the gas-phase protolysis Rh(CH2CHCH2)3 + CH3CH(CH3)OH → Rh(CH3CH(CH3)O)(CH2CHCH2)2 + CH3CHCH2 was studied in PW6B95-D3(BJ)//ωB97X-D3(BJ) (remark: the same calculation in ωB97M-V missed its lab check on transition metals' reaction enthalpies), where its 298 K reaction enthalpy equals 54.5 kJ/mol.
SiMe3(NEt2) adsorbed on diamond(100)-(2×1), with one H on each dimer atom (coverage 0.99 per nm², intact) was studied in HSE06-D3//r2SCAN+rVV10 (remark: not checked against measurements), where its energy of adsorption, negative when adsorption is favorable equals -0.61 eV.